[r2SCAN+rVV10] CaZn7O8 in P3m1, no. 156: Wulff shape flatness = 1, mean specific surface energy of the Wulff polyhedron = 1.25 J m-2
[r2SCAN+rVV10] hexagonal YInO3 in P63cm, no. 185: Wulff shape flatness = 1, mean specific surface energy of the Wulff polyhedron = 1.44 J m-2
[r2SCAN] C5N6 in P3221, no. 154: Wulff shape flatness = 1
[r2SCAN+rVV10] LaYO2(O2) in Cm, no. 8: Wulff shape flatness = 1.05
[r2SCAN+rVV10] Cu2HgSiSe2S2 in C2, no. 5: Wulff shape flatness = 1.22, Wulff area fraction of the main facet family = 29 %, mean specific surface energy of the Wulff polyhedron = 0.556 J m-2
[r2SCAN] Mg3WN4 in Pmn21, no. 31: Wulff shape flatness = 1.169, mean specific surface energy of the Wulff polyhedron = 1.45 J m-2
[r2SCAN] InB3O6 in C2, no. 5: Wulff shape flatness = 1.1
[r2SCAN+rVV10] Zn3BeS4 in R3m: Wulff shape flatness = 1, mean specific surface energy of the Wulff polyhedron = 0.66 J m-2